Simulation summary

Zn8S4Se3Te (Pm) was studied in PET-OMAD-S (machine-learned potential), where its K0 equals 66 GPa.
PbSn3Ba4S8 (P1) was studied in PET-OMat-S (machine-learned potential), where its K0 equals 23 GPa.
Ta2HfC3 (Immm) was studied in MACE-MPA-0 (machine-learned potential), where its K0 equals 351 GPa.
BaSrSi4 (C2221) was studied in PET-MAD-S 1.6 (machine-learned potential), where its K0 equals 56 GPa.
Ru5NbTi4 (P4/m) was studied in MACE-MPA-0 (machine-learned potential), where its K0 equals 223 GPa.
Fe2SeTe (P-6m2) was studied in PET-OMat-S (machine-learned potential), where its K0 equals 60 GPa.
SnSi3CGe3 (Cm) was studied in DFT-PBEsol, where its K0 equals 89 GPa.
Within PET-OMat-S (machine-learned potential), VTaP2 (C2) is found to have a K0 of 176 GPa.
CdLi6Br8 (Fm-3m) was studied in DFT-PBEsol, where its K0 equals 25 GPa.
Within GFN1-xTB (tight binding), ReMo2WSe8 (Imm2) (remark: doubtful: it relaxed to a cell whose proportions differ from the given one's by over 8%) is found to have a K0 of 43 GPa.
Within PET-MAD-S 1.6 (machine-learned potential), WVN2 (Pmm2) is found to have a K0 of 317 GPa.
Within SevenNet-0 (machine-learned potential), NbYO4 (P21) is found to have a K0 of 142 GPa.
Within PET-MAD-S 1.6 (machine-learned potential), Al2In2GaAs2Sb3 (Pm) is found to have a K0 of 52 GPa.
Within SevenNet-0+D3(BJ) (machine-learned potential), BiLaO2I2 (P4mm) is found to have a K0 of 32 GPa.
MgZnF4 (I41md) was studied in SevenNet-l3i5 (machine-learned potential), where its K0 equals 94 GPa.
GaAl2BNP3 (Amm2) was studied in MACE-MPA-0 (machine-learned potential), where its K0 equals 82 GPa.
Within MACE-MPA-0+D3(BJ) (machine-learned potential), SnTiHf2O8 (P2) is found to have a K0 of 170 GPa.
Within SevenNet-0+D3(BJ) (machine-learned potential), MgCdGe2O6 (R3) is found to have a K0 of 162 GPa.
NbTaLiNaO6 (R3) was studied in MACE-MPA-0 (machine-learned potential), where its K0 equals 98 GPa.
Within r²SCAN+D3(BJ), AsP3 (R-3m) (remark: doubtful: differences from other cells or methods may come from unequal k-meshes, smearings or other settings) is found to have a K0 of 52 GPa.
AlGa2In2P5 (R3m) was studied in MACE-MPA-0 (machine-learned potential), where its K0 equals 77 GPa.
Ba2SiGeO6 (P21) was studied in rigid-ion Morse (force field), where its K0 equals 37 GPa.
Within vdW-DF-cx, SnTiF8 (Cmmm) is found to have a K0 of 50 GPa.
TaNSe (P4/nmm) was studied in PET-OMat-S (machine-learned potential), where its K0 equals 167 GPa.
Within GFN1-xTB (tight binding), GaIn3N3As (Cm) is found to have a K0 of 65 GPa.
Within DFT-PBEsol, ThGeSe (I4/mmm) is found to have a K0 of 99 GPa.
Within PET-OMAD-S (machine-learned potential), Hf2CN (P4/mmm) is found to have a K0 of 246 GPa.
Within MACE-MPA-0 (machine-learned potential), Rh4SrBaGe4 (C2/m) is found to have a K0 of 60 GPa.
RbCsTeSe4 (Cm) was studied in SevenNet-0 (machine-learned potential) (remark: doubtful: it relaxed to a cell whose proportions differ from the given one's by over 8%), where its K0 equals 10 GPa.
InAlO3 (R32) was studied in MACE-MPA-0 (machine-learned potential), where its K0 equals 186 GPa.
Within r²SCAN+rVV10, AuCsO (I4/mmm) is found to have a K0 of 30 GPa.
Sc2GeSiO7 (Cm) was studied in SevenNet-0 (machine-learned potential), where its K0 equals 143 GPa.